- ordered Sr₃.₅Ca₀.₅InBi (space group Fmm2, No. 42): SCAN (remark: doubtful: it includes the strain energy of another functional's geometry) mixing enthalpy with respect to P4mm Ca₄InBi and P4mm Sr₄InBi -12.01 meV atom⁻¹